Computed values

r2SCAN gives YCuSe2 (P3m1) a position of the strongest infrared absorption band of 163 cm-1, an intensity of the strongest IR band of 498 km/mol, a total IR intensity of 941 km/mol and a maximum polar-mode LO frequency ω_LO of 246 cm-1.
r2SCAN predicts that Ga2SeS2 (Cc) (at 300 K) has a cubic force at classical thermal amplitudes (% of harmonic) of 18, a 100 × τ_4ph⁻¹/τ_total⁻¹ for heat-carrying modes of 12 and a percentage contribution of tunneling to thermal conductivity of 1.
r2SCAN predicts that Sr2SmCu2TaO8 (No. 123) has an E_form of -2.6 eV atom⁻¹.
r2SCAN+rVV10 gives Mg2HgSe3 (No. 9) (at 300 K) a lattice thermal conductivity along the a axis within a single 100 nm grain of 0.82 W m⁻¹ K⁻¹, a lattice thermal conductivity along the b axis within a single 100 nm grain of 0.67 W m⁻¹ K⁻¹ and a lattice thermal conductivity along the c axis within a single 100 nm grain of 1.0 W m⁻¹ K⁻¹.